GaAlO3 in R3m, +0.8% biaxial strain in the (11-20) plane; TASK; average electron effective mass: 0.35 m₀
Ag3Na5O4 in I4/mmm; PBE; average electron effective mass: 0.72 m₀
LaBiAl2O6 in P4/nbm; LAK; average electron effective mass: 0.59 m₀
Cu2GaAlO4 in Pnnm, -4.5% biaxial strain in the (001) plane; PBEsol; average electron effective mass: 0.66 m₀